DFT results

## short-circuited TiN(111)/wz-Al0.67Sc0.33N(0001)/TiN(111) heterostructure with each electrode terminated by its Ti plane, 8 cation planes thick, ordered alloy with zigzag chains of the rarer cation, rock-salt TiN strained to fit the film, single domain, with In in place of all the outermost cations at its top interface, polarized toward the top interface, at the interface that the polarization points away from
r2SCAN+rVV10 results
remark: not checked against measurements; the electrode is strained by up to 5.6%; an interface reacted
area-normalised count of contacts from film scandium to electrode titanium: 14.5 per nm²
smallest interatomic separation between film-side Sc and electrode-side Ti: 2.68 Å
average Sc(film)–Ti(electrode) contact distance: 3.17 Å